Simulation summary

HSE06 gives the (11-20) surface plane of MgPb2S2Se (P3m1) (4.1 Å thick layer) an electron affinity of 2.55 eV.
HISS predicts that the (11-20) surface plane of Ga2BP3 (P3m1) (5.4 Å thick layer) has an electron affinity of 5.07 eV.
LDA predicts that the (0 1 0) surface plane of BeZnS2 (Pmn21) (21.7 Å thick layer) has an electron affinity of 3.42 eV.
SOGGA gives the (1 1 0) surface plane of SrSbS2I (P21/m) (4.2 Å thick layer) an electron affinity of 3.62 eV.
LDA gives the (110) surface of YSO (Cmce) (7.7 Å film) an electron affinity of 2.64 eV.
r2SCAN predicts that the (1 0 1) surface plane of Cd2GeSe4 (I-42m) (15.7 Å thick layer) has an electron affinity of 4.25 eV.
LDA gives the (11-20) surface plane of ZnInAsSe (R3m) (4.2 Å thick layer) an electron affinity of 3.50 eV.
r2SCAN predicts that the (1 1 0) surface plane of Li2CaBr4 (C2/m) (8.1 Å thick layer) has an electron affinity of 2.14 eV.
LDA gives a two-dimensional crystal of MgV2O2F8 (C2/m) (1 layer thick) an electron affinity of 6.58 eV.
PBEsol gives a thin (10-11)-oriented layer of ZrGe2O6 (thickness t ≈ 12 Å (ordered-cell indices), Se substitution at the outermost O sites) an electron affinity of 3.85 eV.
mBEEF gives the (0 1 0) surface plane of MgBe2Te3 (Cc) (12.6 Å thick layer) an electron affinity of 3.09 eV.
vdW-DF-cx gives a two-dimensional crystal of Sc2Bi2Sb2Te9 (Cm) (1 layer thick) an electron affinity of 4.20 eV.
HISS predicts that the (100) surface of Ca2CrN3 (P-1) (14.1 Å film) has an electron affinity of 1.16 eV.
PBEsol+D3 predicts that a two-dimensional crystal of GaSF (Pnnm) (2-layer stack) has an electron affinity of 5.00 eV.
rVV10 predicts that the (0 1 0) surface plane of Mg5SSe4 (Immm) (8.1 Å thick layer) has an electron affinity of 3.59 eV.
LDA predicts that a two-dimensional crystal of HfZrS3Se (C2/m) (3-layer stack) has an electron affinity of 5.65 eV.
HSE06+D3 predicts that a two-dimensional crystal of TiSn3S2Se6 (Cm) (2-layer stack) (remark: doubtful) has an electron affinity of 5.68 eV.
HSE06 gives the (1 0 0) surface plane of KLi2F3 (I4/mmm) (5.6 Å thick layer) an electron affinity of 0.83 eV.
PBEsol gives the (010) surface of CdZn4Te5 (Cm) (4.3 Å film) an electron affinity of 3.06 eV.
optB88-vdW predicts that the (0 1 0) surface plane of Ba2AlSiP (P21/m) (17.3 Å thick layer) has an electron affinity of 2.93 eV.
r2SCAN gives the (1 0 0) surface plane of MgCd2SSe2 (Cmc21) (6.3 Å thick layer) an electron affinity of 3.74 eV.
HSE06 gives the (1 1 0) surface plane of thorium(IV) sulfide (Fm-3m) (11.7 Å thick layer) an electron affinity of 2.63 eV.
SCAN predicts that the (1 0 0) surface plane of KHBr2 (I4/mcm) (10.9 Å thick layer) has an electron affinity of 1.80 eV.
HSE06 gives the (1 1 0) surface plane of thortveitite-type calcium pyroarsenate (11.1 Å thick layer) (remark: doubtful: the cells may differ in a second way, such as a distortion that only some of them made, so their differences needn't come from the stated change) an electron affinity of 2.09 eV.